DFT (PBEsol) gives a neutral Pt vacancy in Fr5PtPoO2 (space group P4/mmm, #123) (36-atom supercell, elemental reference states) a defect formation energy of 1.3 eV.
DFT (r2SCAN) predicts that a neutral As vacancy (next to 3 Ge) in Na2BeGeAs2 (space group P3m1, #156) (54-atom supercell, elemental reference states) has a defect formation energy of 2.5 eV.
rMS-RPBEl predicts that a neutral interstitial H atom in BaCuSi (space group P4/nmm, #129) (24-atom supercell, elemental reference states) (remark: doubtful: it includes the strain energy of another functional's geometry) has a defect formation energy of -0.2 eV.
optB88-vdW predicts that a neutral native Sc interstitial in Sc2Rh5P2 (space group P4/mmm, #123) (36-atom supercell, elemental reference states) (remark: doubtful: it includes the strain energy of another functional's geometry) has a defect formation energy of 3.6 eV.